DFT results

Compound & Method & Remark & Energy of the substitutional H above the most stable state of H there [eV] & Energy of the interstitial H above the most stable state of H there [eV] \\
\hline
H diffusion along the Σ7 (321)[-111] symmetric tilt grain boundary in bcc Mo & PBEsol & the same calculation in r2SCAN missed its lab check & 1.42 & 0.00 \\